Formula & Symmetry & System & Functional & Surface energy [J/m²] \\
\hline
Rh2Pt & P-3m1 & (0001) surface, 6.6 Å film & DFT (r2SCAN) & 2.5 \\
InNbO4 & P2/c & (010) surface, 5.8 Å film & DFT (PBEsol) & 0.8 \\
Ga$_2$PSb & I$\bar{4}$2d & (110) surface, 12.3 Å film & DFT (r2SCAN) & 0.7 \\
NiSn$_2$F$_6$ & P$\bar{3}$ & (10$\bar{1}$0) surface, 20.3 Å film & SevenNet-0 (machine-learned potential) & 0.1 \\